{"compound": "ZrNi2Au", "space_group": "I-4m2", "method": "r2SCAN meta-GGA", "permittivity at 633 nm (ε1)": 17, "permittivity at 633 nm (ε2)": 28}
{"compound": "Sc4ZnAl3", "space_group": "R-3m", "method": "r2SCAN meta-GGA", "permittivity at 633 nm (ε1)": -0.70, "permittivity at 633 nm (ε2)": 29}